{"formula": "Pd2AuTe6 (palladium gold telluride)", "sg": "P-31m, no. 162", "xc": "PBEsol+DMFT", "largest lasting moment of a d shell in the paramagnet [μB]": 0.044, "largest instantaneous moment of a d shell [μB]": 0.811, "mass enhancement of the quasiparticles": 1.016}
{"formula": "intermetallic TiW2", "sg": "P63/mmc, no. 194", "xc": "vdW-DF-C09", "density of states within about 0.4 eV of the Fermi level [states/eV per atom]": 0.601}